At the r2SCAN+SOC level, a neutral In vacancy defect (Vac(In)) (next to 4 Ag and 4 In) in Sr₃Ag₈In₃ (C2/m, #12) (calculated in a cell of 28 atoms) shows a density of electronic states g(E) within roughly 0.4 eV on either side of the Fermi level of 0.429 states/eV per atom.
At the BEEF-vdW level, La3Co2Ge4 (C2/m) shows a density of electronic states g(E) within roughly 0.4 eV on either side of the Fermi level of 0.692 states/eV per atom.
At the PBEsol level, an Ag substitutional on Ti (Ag(Ti)) in rock-salt titanium monocarbide (Fm3̄m, #225) (substitution level 1/16) shows a density of electronic states g(E) within roughly 0.4 eV on either side of the Fermi level of 0.208 states/eV per atom.
According to WC, Au₂InSn₃ (P6̄m2, #187) has a density of electronic states g(E) within roughly 0.4 eV on either side of the Fermi level of 0.452 states/eV per atom.
At the r2SCAN level, a Si substitutional on As (Si(As)) in CaCu₂As₂ (P3̄m1, #164) (substitution level 1/18) shows a density of electronic states g(E) within roughly 0.4 eV on either side of the Fermi level of 0.610 states/eV per atom.
According to r2SCAN, MgY₂S₃ (P3̄m1, #164) (remark: doubtful) has a density of electronic states g(E) within roughly 0.4 eV on either side of the Fermi level of 0.237 states/eV per atom.
According to r2SCAN+SOC, a P substitutional on S (P(S)) (next to 3 Hf and 3 Sc) in Sc₃HfC₂S₂ (P3m1, #156) (substitution level 1/8) has a density of electronic states g(E) within roughly 0.4 eV on either side of the Fermi level of 0.214 states/eV per atom.
According to r2SCAN+SOC, a Sb substitutional on S (Sb(S)) (next to 3 Re) in TaRe₃S₄Te₄ (R3m, #160) (substitution level 1/16) has a density of electronic states g(E) within roughly 0.4 eV on either side of the Fermi level of 0.417 states/eV per atom.
At the TM level, a Pb substitutional on Sn (Pb(Sn)) (site 1 of 2) in Cd₃Sn₄HgTe₈ (C2/m, #12) (substitution level 1/8) shows a density of electronic states g(E) within roughly 0.4 eV on either side of the Fermi level of 0.300 states/eV per atom.
According to LDA (VWN), Nb5Si3 (P63/mcm) has a density of electronic states g(E) within roughly 0.4 eV on either side of the Fermi level of 0.724 states/eV per atom.
At the LAK level, a Pb substitutional on Mo (Pb(Mo)) in D019 MoIr₃ (substitution level 1/6) shows a density of electronic states g(E) within roughly 0.4 eV on either side of the Fermi level of 0.516 states/eV per atom.
According to SG4, a Ti substitutional on Zr (Ti(Zr)) in Sc₃ZrGe₂C₂ (P3m1, #156) (substitution level 1/4) has a density of electronic states g(E) within roughly 0.4 eV on either side of the Fermi level of 0.305 states/eV per atom.